amorphous InGaZnO4 of low density (5.24 g/cm³), metal atom (of those within 4 Å) whose 1s level changes most at interstitial H (charge +1) / LAK on r²SCAN geometries (remark: such values missed their lab check; a learned potential made the glass; some sites aren't minima in HSE06; some sites include a lasting rearrangement of the glass) / site-averaged magnitude of the ⁷¹Ga NMR quadrupolar coupling C_Q (13 such Ga sites) 15.9 MHz / magnitude of the weakest ⁷¹Ga NMR quadrupolar coupling C_Q among 13 such Ga sites 7.0 MHz / highest gallium-71 quadrupolar coupling magnitude C_Q across 13 sites where the atom is gallium 28.6 MHz / 1σ scatter in the magnitude of C_Q(⁷¹Ga) over 13 sites occupied by Ga 6.0 MHz